Calculated properties

At the transition-state theory on RPBE//r²SCAN+rVV10 level, the reaction O-H* + O-SiH2Me* → (O)2SiHMe* + H2 (later ligand exchange; following O-H* + SiH3Me → O-SiH2Me* + H2; the grafted Si is bonded to one O of the surface) on amorphous SiO2 with 4.1 OH per nm² (1.45 nm² cell) (remark: r2SCAN+rVV10 missed its lab check on barriers; one patch of a glass that a learned potential made) shows a log10 of the rate constant of crossing the barrier in s⁻¹ (100 °C) of -5.5, a log10 of the rate constant of crossing the barrier in s⁻¹ (200 °C) of -1.9, a log10 of the rate constant of crossing the barrier in s⁻¹ (300 °C) of 0.4 and a log10 of the rate constant of crossing the barrier in s⁻¹ (400 °C) of 2.1.